Simulation summary

SiCl adsorbed on Mo(110) precovered with 16.9 Si per nm², 1.12 nm² cell
functional: rev-vdW-DF2
remark: this method missed its lab check on clean surfaces; the surface itself rearranges; an adsorbed state may be short-lived
change in adsorption energy from the clean surface (positive if weaker): 1.32 eV